First-principles data

Ir3Pb7 [Im-3m, no. 229]
functional: DFT (r2SCAN)
theoretical band gap: 0.00 eV